r²SCAN run on MoGa4 in Im-3m, (321) surface finished: surface energy = 1.47 J/m2
PBE run on YPb2 in Cmcm, (021) surface finished: surface energy = 0.67 J/m2
r2SCAN+rVV10 run on tetragonal Co₂YB₂ in I4/mmm, (0 0 1) surface, no spin finished: surface energy = 2.27 J/m2
r2SCAN+rVV10 run on C15 NaPt2 in Fd-3m, (100) surface finished: surface energy = 1.68 J/m2
r2SCAN+rVV10 run on hexagonal Cu₄SrCsSi₂ in P6₃/mmc, (0001) surface, another cut finished: surface energy = 0.74 J/m2
PBE run on La3Ge in Pm-3m, (111) surface finished: surface energy = 0.69 J/m2
r2SCAN+rVV10 run on Ta3Mo2C4 in R-3m, (10-14) surface finished: surface energy = 2.85 J/m2
PBE run on purple gold (Al₂Au), (1 0 0) surface finished: surface energy = 1.33 J/m2
r2SCAN+rVV10 run on tetragonal SrBaSb in I4/mmm, (1 1 0) surface finished: surface energy = 0.52 J/m2
PBE run on cubic PtV₃ in Pm3̄m, (1 1 1) surface finished: surface energy = 2.34 J/m2
r²SCAN run on cubic PbCdLi₂ in F4̄3m, (1 1 0) surface finished: surface energy = 0.46 J/m2
r2SCAN+rVV10 run on YIn3Te4 in Pm-3m, (110) surface finished: surface energy = 0.52 J/m2